First-principles data

Cu₄NiCo₂ (P1); r2SCAN meta-GGA; density of states N(E) averaged over approximately EF ± 0.2 eV 0.604 states/eV per atom; spin polarisation in the vicinity of the Fermi level -51.87 %; largest atomic spin magnetic moment 1.897 μ_B